First-principles data

Compound	Symmetry	Case	Method	Result
In2Al2P3As	P3m1	(11-20) surface, 8.1 Å film	PBEsol	surface formation energy 0.67 J m-2
AgIrO<sub>6</sub>PdPt	R3, no. 146	-	HSE06	elastic constant C<sub>44</sub> 61.25 GPa; maximum zone-centre vibrational frequency of the computational cell 620.7 1/cm; energy of mixing ΔE<sub>mix</sub> (reference states: IrPt<sub>2</sub>AgO<sub>6</sub> and IrPd<sub>2</sub>AgO<sub>6</sub>, both in space group R3) 20.08 meV/atom; Voigt-Reuss-Hill Poisson ratio ν<sub>VRH</sub> 0.368; polycrystalline longitudinal elastic wave velocity v<sub>l</sub> 5.085 km/s; v<sub>t</sub> (polycrystal) 2.326 km/s